Relaxed structures from a DFT study of a free-standing (100) film of 8 cation layers cut from tetragonal (P42/nmc) ZrO2; indexed on a 3.6 × 3.6 × 5.2 Å cell, at -1.5% biaxial strain, bare

They can include metastable forms, forms that only their symmetry keeps from distorting, and reference structures, such as a clean host or a free molecule. Many lattices were held, and may come from another functional. Learned potentials proposed many of the starting structures, and made any amorphous part.

A film (32 O and 16 Zr atoms), relaxed in r2SCAN+rVV10:
48
Lattice="5.1258 0 0 0 7.0816 0 0 0 27.2" pbc="T T F"
O 0.381 1.77 6.987
O 0.381 5.311 6.987
O 2.823 1.771 7.06
O 2.823 5.312 7.06
Zr 1.533 0 7.366
Zr 1.533 3.541 7.366
Zr 4.15 1.771 8.59
Zr 4.15 5.312 8.59
O 0.17 0 8.853
O 0.17 3.541 8.853
O 2.783 0.001 8.964
O 2.783 3.542 8.964
O 3.718 1.771 10.744
O 3.718 5.312 10.744
O 1.199 1.771 10.859
O 1.199 5.312 10.859
Zr 2.244 0.001 11.047
Zr 2.244 3.542 11.047
Zr 4.894 1.771 12.44
Zr 4.894 5.312 12.44
O 0.827 0.001 12.644
O 0.827 3.542 12.644
O 3.433 0.002 12.701
O 3.433 3.542 12.701
O 4.244 1.771 14.5
O 4.244 5.312 14.5
O 1.725 1.772 14.559
O 1.725 5.313 14.559
Zr 2.783 0.002 14.761
Zr 2.783 3.543 14.761
Zr 0.307 1.772 16.156
Zr 0.307 5.313 16.156
O 1.352 0.002 16.343
O 1.352 3.543 16.344
O 3.958 0.002 16.458
O 3.958 3.543 16.458
O 4.891 1.772 18.238
O 4.891 5.313 18.238
O 2.378 1.772 18.348
O 2.378 5.313 18.348
Zr 3.525 0.002 18.61
Zr 3.525 3.543 18.61
Zr 1.016 1.772 19.835
Zr 1.016 5.313 19.835
O 4.853 0.002 20.142
O 4.853 3.542 20.142
O 2.169 0.002 20.213
O 2.169 3.543 20.213

A film (32 O and 16 Zr atoms), relaxed in r2SCAN+rVV10:
48
Lattice="5.1258 0 0 0 7.0816 0 0 0 28.2" pbc="T T F"
O 3.305 1.929 7.013
O 1.199 5.54 7.407
O 3.631 5.343 7.629
Zr 2.443 0.168 7.783
O 1.047 1.791 7.849
Zr 2.478 3.572 7.781
Zr 5.058 5.422 9.047
O 3.851 0.319 9.269
O 3.822 3.4 9.408
O 1.26 3.844 9.472
Zr 0.201 1.859 9.631
O 1.326 6.954 9.616
O 1.702 1.922 11.028
O 4.192 5.503 11.049
Zr 2.74 0.044 11.302
Zr 2.814 3.614 11.315
O 4.172 1.665 11.488
O 1.732 5.28 11.692
O 1.373 0.278 12.968
O 4.03 3.724 12.971
Zr 0.182 5.334 13.008
Zr 5.118 1.831 13.344
O 1.41 3.351 13.322
O 3.907 6.919 13.294
O 3.741 1.942 14.902
O 1.113 5.509 14.872
Zr 2.53 7.03 14.851
O 1.149 1.501 15.228
Zr 2.339 3.528 15.187
O 3.618 5.137 15.225
O 0.789 3.581 16.503
O 3.474 0.115 16.708
Zr 4.907 1.735 16.893
Zr 4.832 5.247 16.882
O 3.455 3.358 17.148
O 0.819 6.939 17.168
O 1.194 1.907 18.58
Zr 2.319 7.003 18.567
O 1.261 5.018 18.725
O 3.825 5.462 18.789
O 3.795 1.461 18.928
Zr 2.588 3.439 19.15
O 1.473 7.071 20.348
Zr 0.077 1.613 20.415
Zr 0.043 5.29 20.417
O 4.015 3.519 20.569
O 1.322 3.321 20.788
O 4.342 6.933 21.187
